DFT results

Crystal; Symmetry; Method; Result; measured
body-centered cubic Li; -; SevenNet-0 (machine-learned potential); "VRH shear modulus G 5.07 GPa; E_Hill 13.88 GPa; C11 20.19 GPa; C12 16.42 GPa; C44 9.58 GPa; Poisson's ratio (Voigt–Reuss–Hill average) 0.369"; shear modulus 4.2 GPa (β (bcc, A2)), Young's modulus 11 GPa (bcc, 298 K), C11 13.5 GPa (cubic, single crystal, 298 K, adiabatic), C12 11.3 GPa (bcc, single crystal, 298 K, adiabatic), C44 8.78 GPa (bcc, single crystal, 298 K), Poisson's ratio 0.362 (bcc, 298 K, annealed)
ScYAlN3; P3m1; DFT-LDA; "VRH shear modulus G 130.7 GPa; E_Hill 326.0 GPa; C11 390.5 GPa; C12 138.5 GPa; C13 107.6 GPa"; -